Formula; Symmetry; Case; Theory; Remark; Energy relative to the unstrained cell [meV/atom]; Mean in-plane stress, positive in tension [GPa]
monoclinic CoNi₃GeSi₃; Pm, No. 6; (001) biaxial strain, ε = -1%; GFN1-xTB (tight binding); doubtful: it relaxed to a cell whose proportions differ from the given one's by over 8%; 1.323; -1.520